{"formula": "Na3SrNiBi5", "sg": "P21/m", "xc": "r²SCAN+rVV10", "density [g/cm³]": 7.63, "energy above competing phases [meV/atom]": 40, "cohesive energy [eV/atom]": 2.70, "states at Fermi level [per eV per atom]": 0.45}
{"formula": "N8 Si2 Sr3 Ta2", "sg": "Pca2₁, orthorhombic", "xc": "r2SCAN meta-GGA", "magnetic moment [μB per atom]": 0.00}